DFT results

| Formula | Symmetry | Functional | Electronic density of states near the Fermi level (within about 0.4 eV) [states/eV per atom] | Mixing enthalpy with respect to P-43m GeSn₇ and P-43m CSn₇ [meV per atom] |
|---|---|---|---|---|
| cubic GeCSn₁₄ | F-43m, cubic | GGA-PBEsol | 0.254 | 12.03 |